DFT results

crystal  symmetry  system  theory  result  measured
MoO2Br2  Cc, monoclinic  ultrathin sheet, 2-layer slab  DFT-LDA  electron affinity 5.89 eV  -
(0001) t-Te surface  -  film 4.0 angstroms in thickness  PBEsol+D3  workfunction 3.94 eV  Te (P3121): work function 4.7 eV (contact potential)
ZrHf4S10  -  As_S center (site 3 of 3) in a sheet, doped with 10% arsenic  hybrid DFT (HSE06)  calculated E_gap (HOMO-LUMO) 0.000 eV  -
(100) Rh2GeSi surface  Pmn21, orthorhombic  film 9.6 angstroms in thickness  DFT (PBE)  calculated energy gap 0.00 eV  -
BiSbTe3  P2/m  -  SevenNet-0+D3(BJ) (machine-learned potential)  enthalpy of formation -0.20 eV atom⁻¹  -
(110) zinc-blende CdSe surface  F-43m, cubic  film 8.8 angstroms in thickness  DFT (PBE)  ionization potential (IP) 5.72 eV  CdSe (phase not stated): ionisation energy 6.62 eV (single crystal, (110) face, 1x1 surface)
Al3P2As  Imm2, orthorhombic  -  DFT (PBE)  incompressibility 77 GPa  -
(101) ThCr2Si2-type Co2SrP2 surface  I4/mmm, tetragonal  film 10.6 angstroms in thickness  DFT (PBEsol)  density of electronic states g(E) within roughly 0.2 eV on either side of the Fermi level 0.636 states/eV per atom  -
FeN  -  slab cut parallel to the (110) plane, thickness ≈ 9 Å, Mn substituted for the outermost Fe  revPBE  density of electronic states g(E) within roughly 0.2 eV on either side of the Fermi level 0.518 states/eV per atom  -
Ge3Sn3N8  C2, monoclinic  -  DFT (PBEsol)  hole conductivity effective mass (directional harmonic mean) 1.499 m_0; Voigt–Reuss–Hill shear modulus 57.96 GPa; VRH-averaged elastic modulus E 148.2 GPa; ω_max(Γ) of the simulation cell 802.2 cm⁻¹  -
Sn3Se4S2  P-1, triclinic  -  HSE06@PBE  calculated direct gap E_g,dir 1.712 eV  -
luzonite Ga3AlAs4  P-43m, cubic  -  MACE-MPA-0 (machine-learned potential)  incompressibility 69 GPa  -